Computed values

Ge(OGeH$_3$)$_2$(OH)-OGeH$_3$ in water, reactant state, dash marks the bond to be attacked by B3LYP-D4/C-PCM => germanium–oxygen separation along the bond to the leaving group 1.760 Å
intermediate in the aqueous cleavage of the Ge-O bond of Ge(OH)3-OSiH3 (a cluster model of SiGe's oxide) by HF2⁻, 4 further explicit waters, etchant at 1 mol/L, associative path; at this point: adduct by B3LYP-D4/C-PCM => germanium–oxygen separation along the bond to the leaving group 1.879 Å, new-bond length d(Ge–F) 1.902 Å, angle θ between the newly formed bond and the bond to the leaving group (LG) 178 °
aqueous GeH(SiH3)2-OH, before any attack on the bond shown by the dash by B3LYP-D4/C-PCM => germanium–oxygen separation along the bond to the leaving group 1.845 Å